Calculated properties

compound & symmetry & system & functional & remark & principal ²⁹Si hyperfine value (smallest in size) [MHz] & principal ²⁹Si hyperfine value (middle in size) [MHz] & principal ²⁹Si hyperfine value (largest in size) [MHz] \\
\hline
diamond cubic Si & Fd-3m & B on Si's site next to In on Si's site, charge -1, spin 1/2, about C3v symmetry, nucleus: Si with 3 Si at 2.32 to 2.35 Å and 1 In at 2.56 Å, 4.19 Å from the atom with the most spin, mean of 3 alike & HSE06 & the isotropic part lacks core polarization & -0.08 & 0.48 & -8.91 \\
beta-Si$_{3}$N$_{4}$ & - & N on the Si site, charge +2, spin 1/2, about Cs symmetry, nucleus: Si with 4 N at 1.72 to 1.73 Å, 1.72 Å from the atom with the most spin, the higher in isotropic coupling's size of 2 such & HSE06 & the isotropic part lacks core polarization & 31.4 & 32.1 & 33.3 \\
alpha-quartz SiO$_{2}$ & - & B substitutional on Si, charge 0, spin 1/2, about C1 symmetry, nucleus: Si with 4 O at 1.61 Å, 4.14 Å from the atom with the most spin & HSE06 & the isotropic part lacks core polarization & -0.51 & -0.55 & -1.55 \\
4H-SiC & - & H interstitial defect neighboring a N substitutional on C, 4H polytype, charge +1, spin 1/2, on the quasi-cubic site of C, about Cs symmetry, nucleus: Si with 4 C at 1.88 to 1.91 Å and 1 H at 2.00 Å, 2.0 Å from the atom with the most spin & HSE06 & this charge is never the stable one; the isotropic part lacks core polarization & -42.7 & -44.2 & -44.5 \\
Si2N2O & Cmc21 & vacancy of N, charge -2, spin 1/2, about C1 symmetry, nucleus: Si with 1 O at 1.69 Å, 2 N at 1.77 to 1.80 Å and 1 Si at 2.37 Å, 2.37 Å from the atom with the most spin & HSE06 & the isotropic part lacks core polarization & -55.5 & -61.7 & -98.9 \\
zinc-blende Si$_{0.5}$Ge$_{0.5}$ & F$\bar{4}$3m, cubic & Si self-interstitial, an ordered alloy, charge +1, spin 1/2, about C1 symmetry, nucleus: Si with 3 Ge at 2.35 to 2.49 Å and 1 Si at 2.41 Å, with the most spin & HSE06 & this charge is never the stable one; sensitive to the k-mesh; rough, as it's sensitive to the k-mesh; the isotropic part lacks core polarization & -47.9 & -50.6 & -179 \\
AlN & - & Si substitutional on Al, charge 0, spin 1/2, about Cs symmetry, nucleus: Si with 4 N at 1.80 to 1.89 Å, part of the defect and with the most spin & HSE06 & this charge is never the stable one; the isotropic part lacks core polarization & -88.9 & -89.1 & -152 \\